Simulation summary

We ran r2SCAN+rVV10 on CoCp(CO)2 adsorbed on TiN(111), with a full layer of O in the places of the next N (adsorbed as the whole molecule, 1.08 per square nanometre) (remark: an idealized termination) and found that its shortest nonbonded distance from adsorbate O to surface Ti is 3.60 Å.